## ScN model cluster ScCl2(H2O)-NHSc(OH)2(H2O) at the first transition state of its scandium–nitrogen bond cleavage by HF in aqueous medium, 3 further explicit waters, etchant at 1 mol/L, a path on which the metal first binds the new group; at this point: Sc-F forms
B3LYP-D4/C-PCM results
Sc-N distance (bond to the leaving group): 2.187 Å
magnitude of the imaginary frequency: 117 cm-1
Sc-F distance (forming bond): 2.856 Å
angle between the forming bond and the bond to the leaving group: 75 degrees